| crystal | symmetry | system | functional | result |
|---|---|---|---|---|
| hexagonal NaSrP | P$\bar{6}$2m | - | LAK | calculated density 3.09 g/cm^3; formation energy with respect to competing phases -75 meV per atom |
| hexagonal RbBiCdF$_6$ | P$\bar{6}$ | - | r2SCAN | calculated density 6.70 g/cm^3; formation energy with respect to competing phases 34 meV per atom; cohesive energy (E$_{coh}$) 3.69 eV atom⁻¹ |
| tetragonal BaAl$_2$Po$_4$ | P4/nbm | - | r2SCAN+rVV10 | calculated density 6.50 g/cm^3; formation energy with respect to competing phases -57 meV per atom; cohesive energy (E$_{coh}$) 3.57 eV atom⁻¹ |
| BaSe11O23 | Pc | - | r2SCAN+rVV10 | calculated density 4.31 g/cm^3; cohesive energy (E$_{coh}$) 3.71 eV atom⁻¹ |
| BaSrLaI7 | C2/m | - | r2SCAN+rVV10 | calculated density 2.84 g/cm^3; cohesive energy (E$_{coh}$) 3.69 eV atom⁻¹ |
| orthorhombic CoCrN$_2$ | Pna2$_1$ | - | r2SCAN | calculated density 5.43 g/cm^3; formation energy with respect to competing phases 142 meV per atom; cohesive energy (E$_{coh}$) 4.74 eV atom⁻¹; electronic DOS g(E$_F$) 0.12 per eV per atom |
| Hf3TiTe2 | C2/m | - | PBEsol | calculated density 10.42 g/cm^3; electronic DOS g(E$_F$) 0.74 per eV per atom |
| monoclinic LaYSi$_2$O$_7$ | C2 | - | r2SCAN | calculated density 4.35 g/cm^3; formation energy with respect to competing phases 27 meV per atom; cohesive energy (E$_{coh}$) 6.86 eV atom⁻¹ |
| hexagonal Mg$_2$Cu$_3$Si | P6$_3$/mmc | - | r2SCAN | calculated density 5.30 g/cm^3; cohesive energy (E$_{coh}$) 3.54 eV atom⁻¹; electronic DOS g(E$_F$) 0.205 per eV per atom |
| pyroxene SrCoGe$_2$O$_6$ | - | - | r2SCAN+U | calculated density 5.11 g/cm^3; formation energy with respect to competing phases -5 meV per atom |
| hexagonal NaU$_3$O$_8$ | P$\bar{6}$2m | - | r2SCAN+rVV10 | calculated density 8.35 g/cm^3; formation energy with respect to competing phases 38 meV per atom; cohesive energy (E$_{coh}$) 6.85 eV atom⁻¹ |
| cubic YHgF$_3$ | Pm$\bar{3}$m | - | PBE | calculated density 6.34 g/cm^3; formation energy with respect to competing phases 158 meV per atom; cohesive energy (E$_{coh}$) 4.70 eV atom⁻¹ |
| MgTiSb2O6 | R3 | - | r2SCAN+rVV10 | calculated density 4.57 g/cm^3; formation energy with respect to competing phases 49 meV per atom; cohesive energy (E$_{coh}$) 5.27 eV atom⁻¹ |
| monoclinic KCrCl$_3$ | Cc | - | r2SCAN+U+rVV10 | calculated density 2.66 g/cm^3; formation energy with respect to competing phases 11 meV per atom |
| rhombohedral LaRh(BO$_3$)$_2$ | R$\bar{3}$ | - | r2SCAN+rVV10 | calculated density 5.31 g/cm^3; formation energy with respect to competing phases 57 meV per atom; cohesive energy (E$_{coh}$) 6.52 eV atom⁻¹ |
| monoclinic NpOsPt | Cm | - | PBE | calculated density 18.72 g/cm^3; formation energy with respect to competing phases 41 meV per atom; cohesive energy (E$_{coh}$) 6.65 eV atom⁻¹; electronic DOS g(E$_F$) 2.41 per eV per atom |
| triclinic C$_{20}$Sb$_3$O$_2$F$_5$ | P1 | - | r2SCAN | calculated density 2.90 g/cm^3; formation energy with respect to competing phases 27 meV per atom; cohesive energy (E$_{coh}$) 6.36 eV atom⁻¹ |
| Ba4CaPtIn2 | Fmmm | no spin | r2SCAN | calculated density 5.25 g/cm^3; cohesive energy (E$_{coh}$) 3.12 eV atom⁻¹; electronic DOS g(E$_F$) 0.805 per eV per atom |
| rhombohedral BaCaCu | R$\bar{3}$m | - | r2SCAN | calculated density 3.53 g/cm^3; cohesive energy (E$_{coh}$) 2.71 eV atom⁻¹ |
| hexagonal CsBiS$_2$ | P6$_3$/mmc | - | r2SCAN+rVV10 | calculated density 5.61 g/cm^3; formation energy with respect to competing phases -30 meV per atom; cohesive energy (E$_{coh}$) 3.31 eV atom⁻¹ |
| Ac2AlTiO6 | C2/m | - | r2SCAN+U | calculated density 8.43 g/cm^3; formation energy with respect to competing phases 6 meV per atom |
| Mn3Cr2N5 | Cmc21 | - | r2SCAN+rVV10 | calculated density 5.03 g/cm^3; cohesive energy (E$_{coh}$) 4.78 eV atom⁻¹; electronic DOS g(E$_F$) 0.365 per eV per atom |
| hexagonal RbNaCO$_3$ | P6$_3$/mmc | - | r2SCAN | calculated density 3.36 g/cm^3; cohesive energy (E$_{coh}$) 4.87 eV atom⁻¹ |
| tetragonal KNi$_2$S$_2$ | I4/mmm | - | r2SCAN | calculated density 4.06 g/cm^3; formation energy with respect to competing phases 41 meV per atom; cohesive energy (E$_{coh}$) 3.95 eV atom⁻¹; electronic DOS g(E$_F$) 0.58 per eV per atom |